First-principles data

[HSE06 on r2SCAN geometries] InGaZnO4 quenched into the amorphous state at 3 K ps⁻¹, Ga atom (bonded to 4 O; 2.63 Å from the defect) at an O vacancy holding one H (charge +1; as H on metal; the missing O was bonded to 2 Ga and 2 Zn; nearest metals Zn at 1.6 Å, Zn at 2.2 Å, Ga at 2.3 Å, Ga at 2.6 Å and Ga at 3.5 Å) (remark: such values missed their lab check; a learned potential made the glass): C_Q(⁷¹Ga) = -21.7 MHz
[HSE06-D3(BJ)//r2SCAN+rVV10 with a CCSD(T) cluster correction] α-cristobalite SiO2(101) slab terminated by 4.9 single Si–OH groups per nm² of surface, etch step (*NH)2(*O)SiF + HF(g) → (*NH)2SiF2 + *OH (HF breaking the Si-O back bond; NH in place of two of the site's O neighbours), 1.63 nm² surface cell (remark: not checked against measurements): E_ads = E(surface + reactant) − E(surface) − E(reactant) = -0.61 eV, ΔE (separated reactants → product) = -0.03 eV